The (100) surface of Sc3Al2N5 (C2/m) (10.4 Å film) was studied in r2SCAN, where its VBM depth below vacuum equals 4.60 eV.